DFT results

When the (110) cubic ordered Sn0.5Ge0.5 surface (No. 216) (8.6 Å layer with hydrogen surface passivation) is calculated with r²SCAN, the theoretical band gap is 1.00 eV.

When monoclinic AlGaInScO6 (No. 8) is calculated with LDA, the electron effective mass is 0.35 electron masses.

We ran PBEsol on the (11-20) surface of SrCa3O4 (R-3m) (3.4 Å film) and found that its theoretical band gap is 2.27 eV.

We ran r²SCAN on the (10-10) NiAs-type nickel sulphide surface (11.9 Å slab) and found that its work function is 5.51 eV.

When a neutral Zr vacancy (4-fold site) in Zr3N4 (I41/amd) (28-atom cell) is calculated with PBE, the mean outward shift of the defect site's first shell of neighbours is 0.200 Å and the largest shift of a host atom is 0.200 Å.

When monoclinic Ti4TaHf3Si8 (No. 6) is calculated with PET-MAD-S 1.6 (machine-learned potential), the bulk modulus is 146 GPa.

We ran vdW-DF2 on a (100)-oriented film of titanium monosilicide (thickness ~10 Å, C replacing the outermost Si atoms) and found that its work function is 2.81 eV.

We ran MACE-MPA-0 (machine-learned potential) on a Vac_{N}^{0} center in cubic Ga4AsN3 (No. 215) (32-atom host supercell, chemical potentials taken from the elemental phases) and found that its formation energy is 0.47 eV.

We ran PBEsol+U on orthorhombic TiHfPbSrO6 (No. 25) and found that its theoretical band gap is 2.76 eV.

When Ag substituting for Mg in MgNi2O4 (I41/a) (1 in 4) is calculated with mBJ, the net spin moment of the cell is 7 μB and the largest spin moment on one atom is 1.156 μB.

We ran PBEsol on Al substituting for Si in TiTaSi2 (Immm) (under +1% of biaxial strain in the (010) plane (on the ordered crystal's own axes), 1 in 16) and found that its density of states within about 0.4 eV of the Fermi level is 0.526 states/eV per atom.

We ran r²SCAN on a sheet of YLuCl6 and found that its ionization energy is 8.69 eV.